Calculated properties

With DFT-PBEsol, we obtain for L12 Al3Sc Σ5 (310)[001] STGB containing Ta substituted for Sc (GB solute coverage = 0.95 atoms nm⁻²) (remark: not checked against measurements) a most-stable-site segregation energy, bulk Al3Sc same-site reference, negative when bound of -0.46 eV.